compound & space group & system & functional & remark & isotropic hyperfine parameter a for ²⁷Al [MHz] & axial part b of the aluminum-27 hyperfine interaction (A∥ = A_iso + 2b) [MHz] \\
\hline
wurtzite AlN & P63mc & Au on Al's site, charge -1, spin 1/2, about C3v symmetry, nucleus: Al with 4 N at 1.89 to 1.91 Å, 4.96 Å from the atom with the most spin & r2SCAN on HSE06 geometries & the isotropic part lacks core polarization & 13.7 & 1.61 \\
alpha-Al2O3 & #167 & C_O–Cu_i pair, charge +1, spin 1, about C1 symmetry, nucleus: Al with 5 O at 1.84 to 2.10 Å and 1 C at 1.97 Å, 1.97 Å from the atom with the most spin & HSE & the isotropic part lacks core polarization & 14.7 & 3.45 \\